Computed values

When a (112̄0)-oriented ZrTiPt₂Si₂ surface in R3m (8.4 Å slab) is calculated with r²SCAN+SOC (remark: doubtful: it includes the strain energy of another functional's geometry), the surface energy is 2.17 J/m2.

We ran HSE06 on a (110)-oriented CaYAuSn surface in F4̄3m (10.3 Å slab) (remark: doubtful: it includes the strain energy of another functional's geometry) and found that its surface energy is 0.71 J/m2.

We ran PBEsol on the (100) surface of Nb2W8Mo in C2/m (15.6 Å film) and found that its surface energy is 3.60 J/m2.

When a (010)-oriented Mg₂GeSiO₆ surface in P2₁/c (10.1 Å slab) is calculated with HISS (remark: doubtful: it includes the strain energy of another functional's geometry), the surface energy is 1.51 J/m2.

We ran HISS on the (101) surface of Cr8Rh in I4/mmm (10.8 Å film) (remark: doubtful: it includes the strain energy of another functional's geometry) and found that its surface energy is 3.39 J/m2.

When a (110)-oriented Ta₃Nb₄Mn surface in P4/mmm (9.1 Å slab) is calculated with r²SCAN (remark: doubtful: the cells may be in different spin or electronic states, so their differences needn't come from the stated change), the surface energy is 2.40 J/m2.

When a (001)-oriented Pt₈Ni surface in I4/mmm (7.7 Å slab) is calculated with optB88-vdW (remark: doubtful: it includes the strain energy of another functional's geometry), the surface energy is 2.24 J/m2.

When a (112̄0)-oriented Ba₂AuCu surface in R3m (9.1 Å slab) is calculated with SevenNet-0 (machine-learned potential), the surface energy is 0.32 J/m2.

When a (112̄0)-oriented Na₄CdAs₂ surface in R3̄m (10.2 Å slab) is calculated with r²SCAN+D3(BJ) (remark: doubtful: it includes the strain energy of another functional's geometry), the surface energy is 0.48 J/m2.

When the (010) surface of AgCo2NiF8 in Cmmm (10.2 Å film) is calculated with HSE06 (remark: not the ground state; doubtful: it includes the strain energy of another functional's geometry), the surface energy is 0.24 J/m2.

We ran SOGGA on a (101)-oriented NbGa surface in I4₁/amd (10.7 Å slab) (remark: doubtful: it includes the strain energy of another functional's geometry) and found that its surface energy is 2.65 J/m2.

We ran r²SCAN+SOC on a (0001)-oriented Pt₃Pd surface in P6₃/mmc (9.3 Å slab) and found that its surface energy is 1.47 J/m2.

We ran SevenNet-l3i5 (machine-learned potential) on a (010)-oriented BaMg₅Pt₂ surface in Immm (4.1 Å slab) and found that its surface energy is 0.67 J/m2.

When a (010)-oriented double perovskite Ca₂MgWO₆ surface (11.1 Å slab) is calculated with GAM (remark: doubtful: it includes the strain energy of another functional's geometry), the surface energy is 1.12 J/m2.

When a (100)-oriented Y₂Sc₂Ge₂N surface in I4/mmm (8.5 Å slab) is calculated with HSE06 (remark: doubtful: it includes the strain energy of another functional's geometry), the surface energy is 1.46 J/m2.

When a (100)-oriented RuIn₃ surface in Pnma (10.9 Å slab) is calculated with vdW-DF2 (remark: doubtful: it includes the strain energy of another functional's geometry), the surface energy is 0.60 J/m2.

When a (110)-oriented BaGaTaO₅ surface in C2/c (10.7 Å slab) is calculated with rev-vdW-DF2 (remark: doubtful: it includes the strain energy of another functional's geometry), the surface energy is 0.79 J/m2.

When the (010) surface of Rb4IrO4 in C2/m (12.9 Å film) is calculated with r²SCAN (remark: doubtful: two programs disagree under PBEsol), the surface energy is 0.62 J/m2.

When a (101̄0)-oriented Sc₃Ru₂IrAl₃ surface in P6̄2m (17.6 Å slab) is calculated with rev-vdW-DF2 (remark: doubtful: it includes the strain energy of another functional's geometry), the surface energy is 1.78 J/m2.

We ran PET-OMat-S (machine-learned potential) on a (100)-oriented In₃B₂PAs₄ surface in Imm2 (7.6 Å slab) and found that its surface energy is 0.30 J/m2.

We ran HSE06 on a (112̄0)-oriented Ni₃Fe surface in R3̄m (7.4 Å slab) (remark: doubtful: it includes the strain energy of another functional's geometry) and found that its surface energy is 1.64 J/m2.

We ran r²SCAN on a (100)-oriented MgHg₂Zn₂Te₅ surface in I4̄m2 (8.9 Å slab) and found that its surface energy is 0.24 J/m2.

We ran PBEsol on a (010)-oriented Cd₂OS surface in Cm (7.7 Å slab) and found that its surface energy is 0.50 J/m2.

We ran PET-MAD-S 1.6 (machine-learned potential) on a (010)-oriented K₂PbSeTe surface in P2₁/m (11.3 Å slab) and found that its surface energy is 0.25 J/m2.